Calculated properties

[DFT-LDA] tetragonal strontium stannate (remark: doubtful): hole eff. mass (directional harmonic avg.) = 2.337 mₑ
[r²SCAN+D3(BJ)] InGaAlAs3 in Imm2, #44: hole eff. mass (directional harmonic avg.) = 0.156 mₑ
[r²SCAN] GaAl4As5 in Cm, #8: hole eff. mass (directional harmonic avg.) = 0.241 mₑ
[GGA-PBEsol] La2AgCuSe4 in Pma2, #28: hole eff. mass (directional harmonic avg.) = 0.760 mₑ
[GGA-PBEsol] In2Ga2P3As in Amm2, #38: hole eff. mass (directional harmonic avg.) = 0.119 mₑ
[GGA-PBE] InGaScAlO6 in Cm, #8 (remark: doubtful): hole eff. mass (directional harmonic avg.) = 2.314 mₑ
[GGA-PBEsol] SrCa2Ga3Ge3H3 in R3: hole eff. mass (directional harmonic avg.) = 0.211 mₑ, Voigt–Reuss–Hill shear modulus = 42.66 GPa, VRH-averaged elastic modulus E = 101.6 GPa, maximum zone-centre phonon frequency ω_max of the modelled cell = 1175 cm-1, ΔH_mix relative to CaGaGeH (P3m1) and SrGaGeH (P3m1) = 1.606 meV/atom, Poisson's ratio (Hill) = 0.191
[GGA-PBEsol] Bi4S3Te3 in Cm: hole eff. mass (directional harmonic avg.) = 0.524 mₑ
[PBE+D3(BJ)] Ti2CO2 in I-4m2, sheet, 2 layers (remark: doubtful): hole eff. mass (directional harmonic avg.) = 2.850 mₑ
[GGA-PBEsol] In8SeS7 in Cm, #8: hole eff. mass (directional harmonic avg.) = 0.309 mₑ, ΔH_mix relative to InS (Pnnm) and InSe (Pnnm) = 2.456 meV/atom
[revPBE] gallium(II) sulfide in P-6m2, #187, 2D sheet, number of layers: 1: hole eff. mass (directional harmonic avg.) = 3.387 mₑ
[PW91] In2Al2P3As in Cm, #8: hole eff. mass (directional harmonic avg.) = 0.197 mₑ
[rev-vdW-DF2] HfSSe in P2/m, #10, 2D sheet, 3 ML: hole eff. mass (directional harmonic avg.) = 0.185 mₑ
[GGA-PBE] Li3Ga2AlO6 in C2/m, #12: hole eff. mass (directional harmonic avg.) = 1.554 mₑ
[optB88-vdW] GeBiSbTe4 in R3m: hole eff. mass (directional harmonic avg.) = 0.061 mₑ
[r²SCAN] germanium selenide, 2D sheet: hole eff. mass (directional harmonic avg.) = 0.182 mₑ